Simulation summary

rev-vdW-DF2 run on ZrSnTe4 (space group Cmc2_1), +2.25% [010] uniaxial strain finished: energy relative to the unstrained cell = 1.044 meV/atom, uniaxial stress, positive in tension = 0.472 GPa
hybrid DFT (HSE06) run on Mg3SnSe2Te2 (space group R3m) finished: calculated band gap = 0.75 eV